{"compound": "reduced-density amorphous InGaZnO4 (ρ = 4.75 g cm⁻³)", "system": "Ga atom (neighbours O at 1.79, 1.83 and 1.88 Å; H at 1.57 Å; nearest metal Ga at 3.00 Å; 1.57 Å from the defect) at interstitial H (charge -1; as H on metal; nearest metals Ga at 1.6 Å, In at 2.3 Å, Zn at 2.7 Å, Ga at 3.0 Å and Ga at 3.0 Å)", "method": "HSE06 on r²SCAN geometries", "remark": "such values missed their lab check; a learned potential made the glass; usually not the lowest form at this charge; includes a lasting rearrangement of the glass", "⁷¹Ga NMR quadrupolar coupling parameter C_Q [MHz]": 22.4, "asymmetry η_Q of the quadrupole coupling tensor": 0.81}